TASK run on O vacancy with added 2 H near the interface of amorphous SiO₂ on amorphous InGaZnO₄ (model 2), a-InGaZnO₄ side of interface 2, d = 1.3 Å (remark: one site in one model; the passivant doesn't stay bonded at the defect; an unsure charge correction; the same calculation in HSE06 missed its lab check) finished: +4/+2 trap level above the valence band edge of amorphous InGaZnO₄ = 1.41 eV